Calculated properties

Task: estimate the r2SCAN+rVV10 result for the reaction Ru(EtCp)* + H2 → RuH(EtCp)* + H* (with that H on an atom that held the fragment) on amorphous SiO2 with 4.1 OH per nm², carrying the product of O-H* + Ru(EtCp)(dmpd) → O-Ru(EtCp)* + Hdmpd (1.45 nm² cell) (remark: not checked against measurements; one patch of a glass that a learned potential made; the precursor's own reaction is doubtful; the reference surface isn't in its lowest form; the reference surface relaxed to a lower form; the slab has a lower form).
Answer: activation barrier from the adsorbed state 0.86 eV and energy of the transition state with respect to the separated reactants 0.44 eV

Task: estimate the rev-vdW-DF2//r2SCAN+rVV10 result for the etch step (*Si)2(*SiCl)Si• + C2F6(g) → (*Si)2(*SiCl)SiF + CF3(CF2)(g) (the dangling bond taking F from C2F6) on Si(100)-(2×1), with one Cl on each dimer atom (1.18 nm² cell) (remark: r2SCAN+rVV10 missed its lab check on barriers; semilocal DFT tends to lower or remove radicals' barriers).
Answer: activation energy from the adsorbed state 0.81 eV, ETS − E_separated reactants 0.62 eV, activation energy of the reverse reaction, measured from the adsorbed products 1.19 eV and maximum energy climb along the path through desorption, from any state to a later one 0.81 eV